According to EAM (force field), tetragonal Ag5Cu3 in P4/mmm (uniaxial strain ε = -1.5% along [110]) has a lowest zone-centre optic mode frequency (negative when imaginary) of 48.92 cm⁻¹. According to PBEsol, cubic AuCu4Hf in F-43m has a ΔEf of -0.3 eV/atom. According to PET-OMAD-S (machine-learned potential), orthorhombic AgCu in Pmma has a Hill-averaged shear modulus GH of 33.66 GPa, an isotropic Young's modulus in the Voigt–Reuss–Hill (VRH) scheme of 93.11 GPa, a Poisson's ratio νH in the Hill approximation of 0.383, a vL (polycrystal) of 4.186 km/s, a speed of sound (shear waves, polycrystal) of 1.822 km/s and an elastic-constant Debye temperature TD of 253.9 K. At the PBEsol+DMFT level, tetragonal PPdSr in I41md (uniaxial strain ε = -0.5% along [100]) shows a maximum long-time d-shell magnetic moment in the paramagnetic phase of 0.024 Bohr magnetons, a maximum equal-time d-shell moment of 0.667 Bohr magnetons and a quasiparticle mass renormalization of 1.017.